DFT results

V₇Cu (#229) by MACE-MPA-0 (machine-learned potential) → formation energy 0.04 eV/atom
RbLaAu₂Br₆ (#146) by DFT (PBEsol) (remark: without LO-TO splitting) → ω_max(Γ) 171 cm⁻¹
SrHfNiAs₂ (#119) by DFT (PBEsol) → V/N 20.9 Å^3/atom
ordered In₀.₂Al₀.₈Sb (#44), +3% biaxial strain in the (001) plane, other dimensions held by r2SCAN+SOC → theoretical minimum vertical band gap 0.894 eV
CsSbTe2 (R3m) by OFR2 → V/N 38.3 Å^3/atom
SrCaSc₂Sb₂O₂ (#25) by r2SCAN+rVV10 → formation energy -2.27 eV/atom
VNiSi (#12), on the lattice of TaNiSi by DFT (LDA) → DOS near EF (about ±0.2 eV) 0.844 states/eV per atom
Cu₂HgSiSeS₂Te (#8), -0.5% uniaxial strain along [100] by DFT (r2SCAN) → lowest zone-center optical phonon frequency (negative if imaginary) 20.85 cm⁻¹
CsMg₄PAs₂ (#123), at 1.5 GPa by vdW-DF-cx (remark: without LO-TO splitting) → ω_max(Γ) 327 cm⁻¹
PbSnSSe (#160), -2% biaxial strain in the (0001) plane by DFT (r2SCAN) (remark: doubtful) → c 21.20 Å, average nearest-neighbor distance ⟨dNN⟩ 2.943 Å, shortest center-to-vertex distance in the S coordination polyhedron 2.901 Å, distance from sulfur to the furthest atom in its first coordination sphere 2.981 Å
Ag₂In₂SeTe₃ (#5) by HSEsol → V/N 31.3 Å^3/atom
InScCu2O2Te2 (P4mm) by DFT (r2SCAN) → DOS near EF (about ±0.2 eV) 0.238 states/eV per atom
Sc2HfIr2 (P-3m1), +1.5% uniaxial strain along [11-20] by HSE12s → V/N 19.8 Å^3/atom
Zr₃PdPt₂Zn₃In₃ (#44) by DFT (PBEsol) → DOS near EF (about ±0.4 eV) 0.374 states/eV per atom
VCr₂W₃Pt₆ (#12) by DFT (PBEsol) → calculated density 18.05 g/cc, average nearest-neighbor distance ⟨dNN⟩ 2.667 Å, a 7.597 Å, unit cell dimension b 7.966 Å, c 6.004 Å, β (conventional cell) 108.1 deg
TiZn₂Al (#123) by hybrid DFT (HSE06) → V/N 15.0 Å^3/atom